| compound | space group | system | method | DFT-RPBE adsorption energy E_ad of molecularly adsorbed N2 [eV] |
|---|---|---|---|---|
| V5Ga2C3(01-12) surface | R-3m | - | RPBE | -0.39 |
| Ca2Ag7(110) surface | Cmcm | - | RPBE | -0.13 |
| WCo(10-10) surface | P6_3/mmc | - | RPBE | -0.79 |
| MnCo5Al4(110) surface | P4/mmm | - | RPBE | -0.53 |
| Ho5GaS4 | I4/m | (310) surface | RPBE | -0.26 |
| Zr4AlSi | I422 | (110) surface | RPBE | -3.04 |
| ScHf3Si4 | Pmm2 | (100) surface | RPBE | -2.16 |
| O-phase Ti2NbAl(110) surface | - | - | RPBE | -2.58 |
| Ho2Ni2Al(112) surface | Immm | - | RPBE | -0.61 |
| NdZn(110) surface | Pm-3m | - | RPBE | -0.27 |
| Y12Ni6Bi(110) surface | Im-3 | - | RPBE | -2.25 |
| Tb4RuGa12(111) surface | Im-3m | - | RPBE | -0.86 |